Simulation summary

## hydroxylated α-cristobalite SiO₂(101) (single silanols, 4.9 OH/nm²), band of the O-H stretch of OH bonded to Si (one mode per cell) at the reacting site after the step O-SiMe3* + BCl3 → O-BCl2* + SiMe3Cl (earlier: SiMe3(NMe2) binds at O-H and loses NMe2 as HNMe2), simulation cell of 1.6 nm²
rev-vdW-DF2 results
remark: not checked against measurements; the product may have lower forms
per-cell infrared absorption intensity for light polarized normal to the surface: 8.0 km/mol